Calculated properties

vdW-DF-cx+U+SOC predicts that W_Ce in cubic cerium dioxide (1 out of 16) (remark: doubtful: the moment doesn't fit the electron count, so bands are partly filled on this k-mesh) has a net spin magnetization integrated over the cell of 1.685 μB, a largest on-site spin moment of 0.750 μB and a largest single-atom μ_orb (magnitude) of 0.139 μB.